Calculated properties

Within Boltzmann equation in r²SCAN+rVV10, with Ca's mass set to 118.7, CaSn₄Te₅ (I4/mmm) (temperature: 300, mass of: Ca, mass: 118.7) is found to have a r2SCAN Boltzmann-transport lattice thermal conductivity κ_lat at 300 K, averaged over x, y and z, with the mass of one element artificially changed of 1.48 W/m-K, a largest principal value of the r2SCAN BTE lattice thermal conductivity tensor at 300 K with the mass of one element artificially altered of 1.73 W/m-K, a lattice thermal conductivity along the least conductive direction at 300 K (BTE, r2SCAN, one element's atomic mass modified) of 0.97 W/m-K, a r2SCAN-BTE phonon thermal conductivity anisotropy factor (highest/lowest direction) at 300 K after changing the atomic mass of one element of 1.79, an orientationally averaged lattice thermal conductivity κ_l at 300 K with monoisotopic elements and mass substitution on one species (Peierls–Boltzmann equation, r2SCAN) of 1.48 W/m-K and a r²SCAN BTE mode-averaged phonon linewidth normalized by frequency at 300 K with mass substitution on one element of 6.44 %.